Computed values

Q: What does DFT-r2SCAN give for SrMgIn2Ga2 (No. 164)?
A: The intensity reflection coefficient at 450 nm is 72 %, the intensity reflection coefficient at 550 nm is 68 %, the intensity reflection coefficient at 633 nm is 70 % and the intensity reflection coefficient at 650 nm is 69 %.

Task: estimate the DFT-r2SCAN result for BaIr2Zn (No. 166).
Answer: first-neighbor distance r(Ir–Zn) 2.57 Å and first-neighbor distance r(Ba–Ir) 2.96 Å

Q: What does DFT-r2SCAN give for Ca3V2O8 (No. 166)?
A: The bandgap (r2SCAN, SOC not included) is 3.87 eV.
When Ca3V2O8 (R3c) is measured, the optical gap is 3.5 eV (fundamental absorption boundary, optical absorption).

Task: estimate the GW (G0W0 from r²SCAN) result for MgNi2O4 (I41/a).
Answer: theoretical band gap E_g 0.7 eV